Simulation summary

Ba2LaAg5S6 [C2/m], (001) plane strained biaxially by +2.4% | HSE06@PBE | calculated band gap: 2.50 eV
YTiO3 [Pm-3m], constrained to the YAlO3 lattice | DFT-PBE | density of states within about 0.2 eV of the Fermi level: 0.304 states/eV per atom
PbCd5S2Se4 [Cm], uniaxial strain ∥ [010]: +1.5% | MACE-MPA-0 (machine-learned potential) | volume: 30.5 Å³ per atom
ScSbSe2Te [R3m] | DFT (LDA) | bulk modulus: 44 GPa